Computed values

compound, symmetry, system, functional, remark, result
splitting of chemisorbed CHC into adsorbed C2 and a hydrogen adatom on Al-terminated RuAl(100), -, -, harmonic transition-state theory on r2SCAN+rVV10//rev-vdW-DF2, the same calculation in rev-vdW-DF2 missed its lab check on barriers, "200 °C forward rate constant, log10(k/s⁻¹) 6.6; 300 °C forward rate constant, log10(k/s⁻¹) 7.7; 400 °C forward rate constant, log10(k/s⁻¹) 8.5; log10 of the backward rate constant in site⁻¹ s⁻¹ at 300 °C and unit coverages 8.9"
the aqueous cleavage of the Si-H bond of Si(OSiH3)(SiH3)2-H (a cluster model of silicon's native oxide) by OH⁻, -, "3 further explicit waters, etchant at 1 mol/L, associative path", DLPNO-CCSD(T)/CBS//B3LYP-D4 plus ωB97M-V/SMD solvation, "this method missed its lab check; the change with temperature is unreliable; rough, as its top isn't a saddle", log10(k_Eyring/s⁻¹) per bond at 80 °C with 1 mol/L etchant 4.1
acid hydrolysis of the Si–C bond in Si(OH)3-CH2CH2SiH3 (a cluster model of SiC or SiCO) by H3O⁺ in aqueous solution, -, "reactants plus 3 explicit H2O, etchant conc. 1 M, dissociative mechanism", r2SCAN-D4/SMD//B3LYP-D4, "this method missed its lab check; probably too high, as the hydronium must stay beside the bond", Δ‡G at 25 °C (greatest increase from the reactants or any preceding local minimum) 174.5 kJ mol⁻¹; log10(k_Eyring/s⁻¹) per bond at 25 °C with 1 mol/L etchant -17.8
amorphous oxide with a metal composition of In:Ga:Zn = 1:3:2, -, "Ga atom (bonded to 5 O; 2.55 Å from the defect) at interstitial H (charge -1; as a hydroxyl; nearest metals Zn at 2.4 Å, Zn at 2.5 Å, Ga at 2.5 Å, Zn at 2.8 Å and In at 3.1 Å)", LAK on r2SCAN geometries, "such values missed their lab check; a learned potential made the glass; metals trap two of the electrons, and in HSE06 such forms are almost never as stable as charge +1; includes a lasting rearrangement of the glass", nuclear quadrupole coupling constant C_Q of ⁷¹Ga 14.4 MHz
"vacancy-compensated Ca-doped Pca2₁ HfO2, Ca on 3.12% of cation sites and vacancies on 1.56% of O sites", -, "film orientation (001), biaxial strain -1%, alloy model: one Hf31CaO63 SQS, domain state: single, tensor axes: 1 = long axis, 3 = P direction from the fluorite reference", DFT (LDA), not checked against measurements, "substrate-clamped piezoelectric constant d33,f in the out-of-plane direction -2.70 pm/V"
h-BN, P63/mmc, K on B's site, hybrid DFT (HSE06), this charge state isn't settled, K–N nearest-neighbour bond length for charge -2 2.40 Å; magnitude of the K displacement from its lattice site for defect charge -2 1.12 Å
"GaN, layered hexagonal, buckling suppressed by constraint, Sb dopant on 8.33% of cation sites", -, "zero external stress, random alloy modelled by one Ga44Sb4N48 SQS", r2SCAN+rVV10, -, mean Bader net atomic charge on gallium 1.69 e; mean Bader net atomic charge on antimony 1.61 e; mean Bader net atomic charge on nitrogen -1.68 e
gaseous MoCp2Br2⁻, -, "doublet, in loosely held pieces, anion of: dibromobis(cyclopentadienyl)molybdenum", ωB97X-D3(BJ), -, shortest molybdenum–carbon distance 2.256 Å; shortest molybdenum–bromine distance 2.585 Å
α-cristobalite SiO2(101) with 4.9 single silanols per nm², -, "etch step (*O)3SiH + HCl(g) → (*O)3SiCl + H2(g) (HCl replacing H), 1.63 nm² cell", r2SCAN+rVV10, -, ZPE correction to Ea (adsorbed state → TS) -0.03 eV; ZPE(TS) − ZPE(separated reactants) 0.03 eV; ΔZPE_ads (before reaction) 0.05 eV; ΔE_ZPE (separated reactants → separated products) -0.11 eV
bare Mo(110) surface, -, "reaction GaCl3 → GaCl2* + Cl* at a full inhibitor layer of butanethiol (bound by BuSH → C4H9S* + ½ H2; 5.9 per nm²), less one molecule per cell,, surface cell area 1.54 nm²", r2SCAN+rVV10, "not checked against measurements; other bonds change too; the inhibitors move aside, over an unknown barrier", "ΔE, separated reactants → adsorbed products -3.23 eV"
bare W(110), -, "reaction [C2H3O2]* + HfCp2Cl2 → Cl* + [C2H3O2]Hf(C5H5)2Cl* (HfCp2Cl2 = dichlorobis(cyclopentadienyl)hafnium) at a full inhibitor layer of acetic acid (bound by AcOH → C2H3O2* + ½ H2; 7.4 per nm²), less one molecule per cell,, 1.48 nm² cell", rev-vdW-DF2//r2SCAN+rVV10, "not checked against measurements; a structure isn't fully relaxed; from a constrained structure, not a true saddle; the true top may be higher", transition-state energy relative to the separated reactants 1.82 eV
gaseous BCl2(NH2), -, name: aminodichloroborane, r2SCAN-D4//ωB97X-D3(BJ), not checked against measurements, adiabatic ionization potential 10.26 eV
H-terminated Si(111) with one H per top-layer Si atom, -, "etch step (*Si)SiH2F + HF(g) → *SiH + SiH2F2(g) (HF breaking the last Si-Si back bond), 1.15 nm² supercell", RPBE//r2SCAN+rVV10, not checked against measurements, "adsorption energy before reaction (negative if bound) -0.08 eV; ΔE (separated reactants → separated products) -1.34 eV; energy of the adsorbed products relative to the separated reactants, before desorption -1.27 eV; desorption energy (E_des) of the gas-phase product -0.07 eV"
"dissociative electron ionisation of isolated Pd(O2CH) (products: Pd⁺, O2CH, 2 e⁻)", -, -, CCSD(T)//ωB97X-D3(BJ), not checked against measurements, thermochemical threshold at 0 K 11.40 eV
the reaction RuO3(OH)* → RuO3* + OH* on Ru(10-11), -, -, rev-vdW-DF2, -, TS Ru···O distance (bond cleavage) 3.02 Å; magnitude of the TS imaginary frequency with the slab atoms held fixed 229 1/cm; net adsorbate charge at the transition state from Bader analysis -1.84 e; ZPE(TS) − ZPE(reactant state) -0.06 eV
reaction Rh(C2H4)2(Cp)* + H* → Rh(C2H4)2* + CpH* on Rh(211), -, -, rev-vdW-DF2, "this method missed its lab check; only an estimate, as no saddle converged", reaction barrier referenced to the separately adsorbed reactants 0.78 eV
O-vacancy defect near the interface of an amorphous ZrO2 film on amorphous Al2O3, -, "1.9 Å into the amorphous Al2O3 from interface 1, total charge +1, reaction: H in the O vacancy → the vacancy + H on a nearby anion", DFT (r2SCAN), one path at one site in one model; the products have a lower arrangement; not checked against measurements, "back-reaction barrier, Eb,rev 1.07 eV"
"CH3NH2(ads) → CH3(ads) + NH2(ads) on HfSi(210) (Si termination, cell axes b < c < a)", -, -, rev-vdW-DF2, -, TS C···N distance (bond cleavage) 1.93 Å; magnitude of the TS imaginary frequency with the slab atoms held fixed 500 1/cm; net adsorbate charge at the transition state from Bader analysis -0.43 e; ZPE(TS) − ZPE(reactant state) -0.17 eV
*TiCl2 → *TiCl + *Cl on the N/Ti-terminated TiN(100) facet, -, -, harmonic transition-state theory on r2SCAN+rVV10//rev-vdW-DF2, the same calculation in rev-vdW-DF2 missed its lab check on barriers; the saddle has no imaginary mode on a rigid slab, "200 °C forward rate constant, log10(k/s⁻¹) -4.3; 300 °C forward rate constant, log10(k/s⁻¹) -1.3; 400 °C forward rate constant, log10(k/s⁻¹) 0.8; log10 of the backward rate constant in site⁻¹ s⁻¹ at 300 °C and unit coverages 9.8"
Ta(HBr)(NH2)Br2* decomposition to Ta(NH2)Br2* and HBr* over the N-terminated (10-11) facet of epsilon-TaN, -, -, RPBE//rev-vdW-DF2, "only an estimate, as no saddle converged; the top lies below the separated reactants or products", activation barrier relative to the adsorbed reactant -0.22 eV
amorphous In-Ga-Zn oxide (In:Ga:Zn = 10:1:1), -, "O atom (bonded to 3 In; to 3 In and 1 Zn without the defect; 2.61 Å from the defect) at an O vacancy (charge +2; the missing O was bonded to 3 In; nearest metals In at 1.9 Å, In at 2.2 Å, In at 2.6 Å, In at 3.5 Å and In at 3.7 Å)", DFT (r2SCAN), "not checked against measurements; a learned potential made the glass; the structure isn't a minimum in HSE06; includes a lasting rearrangement of the glass; without the cell's charged background, about 0.2 eV higher per unit of positive charge; with the core hole its sign may differ", "O 1s binding energy shift without final-state effects, relative to the O average in the defect-free film -0.04 eV; initial-state O 1s core-level binding energy shift relative to the same atom in the defect-free structure 0.25 eV"
amorphous oxide with a metal composition of In:Ga:Zn = 1:1:4, -, "H atom (neighbours Zn at 1.63 Å (which has 3 O), Ga at 1.85 Å (4 O); nearest O at 2.50 and 2.60 Å) at an O vacancy holding one H (charge -1; as H on metal; the missing O was bonded to 1 In, 1 Ga and 2 Zn; nearest metals Zn at 1.6 Å, In at 1.6 Å, Zn at 2.1 Å, Zn at 2.4 Å and Ga at 2.9 Å)", HSE06 on r2SCAN geometries, "such values missed their lab check, which had only other elements; a learned potential made the glass; it may ionize in a larger cell; metals trap two of the electrons, and in HSE06 such forms are almost never as stable as charge +1", ²H NMR quadrupolar coupling parameter C_Q 0.051 MHz; electric-field-gradient (EFG) asymmetry η 0.68
the gas-phase dissociative ionization e⁻ + B(OH2) → B⁺ + H2O + 2 e⁻, -, -, PBE0-D3(BJ)//ωB97X-D3(BJ), not checked against measurements; the neutral has a lower form, thermochemical threshold at 0 K 9.00 eV
a-In-Ga-O (cation ratio In:Ga = 1:1), -, "O atom (bonded to 3 In; to 4 In without the defect; 3.74 Å from the defect) at interstitial H (charge +1; as a hydroxyl; nearest metals In at 2.7 Å, In at 2.7 Å, In at 2.9 Å, Ga at 2.9 Å and In at 3.0 Å)", DFT (r2SCAN), such values missed their lab check; a learned potential made the glass, oxygen-17 quadrupolar coupling C_Q 2.43 MHz; electric-field-gradient (EFG) asymmetry η 0.29
Y3Pd2, R-3, at the r2SCAN equilibrium geometry, LAK + Boltzmann transport with a constant relaxation time, "the same calculation in r2SCAN missed its lab check on Hall coefficients for a constant mean free path; a lower, magnetic state may exist", "ordinary RH at 295 K (H ∥ a, low-field limit, negative if electron-like) -3.13 ×10⁻¹⁰ m³/C; ordinary Hall coefficient R0 in the low-field limit (T = 295 K, H ∥ c, negative for electrons) -1.43 ×10⁻¹⁰ m³/C; directional mean of the ordinary Hall coefficient for ωcτ ≪ 1 at 295 K (RH < 0 for electrons) -2.56 ×10⁻¹⁰ m³/C"
a-In-Ga-O (cation ratio In:Ga = 3:1), -, "O atom (bonded to 2 In and 1 Ga; 4.00 Å from the defect) at interstitial H (charge +1; as a hydroxyl; nearest metals In at 2.6 Å, In at 2.6 Å, Ga at 2.8 Å, In at 2.8 Å and In at 3.2 Å)", LAK on r2SCAN geometries, such values missed their lab check; a learned potential made the glass; includes a lasting rearrangement of the glass, oxygen-17 quadrupolar coupling C_Q 3.64 MHz
bare AlN(10-10), -, "ordered monolayer of the thiol C18H38S (R-SH → RS* + H*, R = octadecyl, H* on a surface anion), 3.24 molecules per nm², 1 per cell", r2SCAN+rVV10 on rev-vdW-DF2 geometries, not checked against measurements, energy of reaction per attached molecule starting from the unfunctionalised substrate and the gas (negative if downhill) -4.52 eV
a 6-atom Mn cluster on monolayer MoS2, -, "lowest form found, unreacted with the surface", rev-vdW-DF2, the same calculation in r2SCAN+rVV10 missed its lab check, "average adatom–adatom binding energy per atom of the cluster, isolated-adatom reference (positive = attractive) 1.10 eV; binding energy of one atom to the rest of the adsorbed cluster, relative to an isolated adatom (positive if bound) 1.07 eV; Eb/n relative to isolated gas-phase atoms (positive = bound) 2.08 eV"
gas-phase dissociative ionization e⁻ + Me2O → OCH3 + CH3⁺ + 2 e⁻, -, parent molecule: dimethyl ether, CCSD(T)//ωB97X-D3(BJ), -, thermochemical threshold at 0 K 13.33 eV
CuAl2, I4/mcm, interstitial Cl, RPBE + defect scattering theory, not checked against measurements, Tr(Δρ0)/(3c) (c → 0) 11.4 μΩ cm per at.%
gaseous Co(acac)2⁺, -, "quintet, cation of: bis(acetylacetonato)cobalt", ωB97M-V//ωB97X-D3(BJ), -, E(singlet) − E(quintet) 0.40 eV
Hf2CuSi4, Cmcm, r2SCAN-optimized geometry with lattice parameters c < a < b, PBEsol + Boltzmann transport with a constant mean free path, the same calculation in r2SCAN missed its lab check; a component's sign depends on the scattering that is assumed; so anisotropic that a polycrystal's value can lie far from the mean, "ordinary RH at 295 K (H ∥ a, low-field limit, negative if electron-like) 10.3 ×10⁻¹⁰ m³/C; ordinary Hall coefficient for B ∥ b and ωcτ ≪ 1 at 295 K (RH < 0 for electrons) 0.176 ×10⁻¹⁰ m³/C; ordinary Hall coefficient R0 in the low-field limit (T = 295 K, H ∥ c, negative for electrons) 6.79 ×10⁻¹⁰ m³/C; directional mean of the ordinary Hall coefficient for ωcτ ≪ 1 at 295 K (RH < 0 for electrons) 5.77 ×10⁻¹⁰ m³/C"